Simulation summary

Task: estimate the DFT-r2SCAN result for FeCoNi3 in #63.
Answer: density of states within about 0.2 eV of the Fermi level 0.628 states/eV per atom, spin polarisation near the Fermi level -57.23 % and largest spin moment on one atom 3.087 μB

Task: estimate the DFT-HSE06 result for NaHg5S6 in #1 (small pair separation).
Answer: computed widest gap near the Fermi level 1.317 eV and computed gap between filled and empty levels 0.358 eV

Q: What does DFT (LDA) give for a Sn-on-Al substitution (site 2 of 2) in Ga2Al2BAs5 in #160 (1 in every 8 substituted) (remark: doubtful: it includes the strain energy of another functional's geometry)?
A: The substitution energy is 1.8 eV.

Task: estimate the BEEF-vdW result for a Zn-on-vanadium substitution in MgVO3 in #63 (x_Zn = 8.33%).
Answer: net spin moment of the cell 8.999 μB and largest spin moment on one atom 0.974 μB

Task: estimate the DFT (LDA) result for MgPb2SSe2 in #156 (remark: doubtful: the gap is so narrow that the bands may be inverted).
Answer: mean electron effective mass 0.24 m_e

Task: estimate the DFT-r2SCAN result for a P-on-C substitution in Sc8C2N3 in #12 (1 in every 4 substituted).
Answer: density of states within about 0.4 eV of the Fermi level 0.447 states/eV per atom

Q: What does DFT (LDA) give for a Se-on-O substitution in Zr3O in #182 (1 in every 6 substituted)?
A: The density of states within about 0.4 eV of the Fermi level is 0.736 states/eV per atom.

Task: estimate the PBEsol+DMFT result for TiPd3Zn2 in #123.
Answer: largest lasting moment of a d shell in the paramagnet 0.389 μB and largest instantaneous moment of a d shell 1.690 μB

Q: What does HSE06+D3(BJ) give for V2CdBr6 in #12?
A: The net magnetic moment is 0.7 μB/atom.

Task: estimate the DFT (LDA) result for CsCl-type ScZn(110) surface (7.0 Å thin film).
Answer: work function 3.4 eV

Task: estimate the DFT-PBEsol result for LaYbH2O4 in #6.
Answer: mean electron effective mass 0.51 m_e

Task: estimate the DFT-PBEsol result for a neutral missing B atom in MgNi3B in #221 (35 atoms per supercell) (remark: doubtful: the average over energy may be far from the value at the Fermi level itself, and can even change the other way).
Answer: density of states within about 0.4 eV of the Fermi level 0.502 states/eV per atom

Task: estimate the r²SCAN+rVV10 result for a Zn-on-Cu substitution in Cu2CoSnSe4 in #121 (1 in every 8 substituted) (remark: doubtful).
Answer: net spin moment of the cell 0.000 μB and largest spin moment on one atom 2.257 μB

Task: estimate the DFT-r2SCAN result for ordered Cd0.25Hg0.75S0.5Te0.5(11-20) surface in #160 (6.6 Å thin film).
Answer: electron affinity 4.3 eV

Q: What does HSE12 give for FeRhPd(110) surface in #129 (3.8 Å thin film) (remark: doubtful: it includes the strain energy of another functional's geometry)?
A: The surface energy is 1.7 J/m2.

Task: estimate the DFT-r2SCAN result for Sc2HfS4 in #65.
Answer: density of states within about 0.4 eV of the Fermi level 0.421 states/eV per atom